{"formula": "cobalt silicide CoSi2", "sg": "Fm-3m", "case": "unsupported (110) film with a thickness of 0.75 nm, made, 4 atomic layers, with 5 O atoms/nm² adsorbed in an ordered layer on the top face", "xc": "DFT-r2SCAN", "remark": "not checked against measurements", "adsorption energy per O atom relative to ½ O2 (negative = bound, no ZPE) [eV]": -3.75}